DFT results

At the MGGAC level, a two-dimensional crystal of 1T-CaI2 (layer count 2) shows a conduction-band effective mass of 0.62 m_e.

At the DFT-LDA level, ordered GaTe0.25S0.75 (space group Cm, #8) shows a conduction-band effective mass of 0.18 m_e.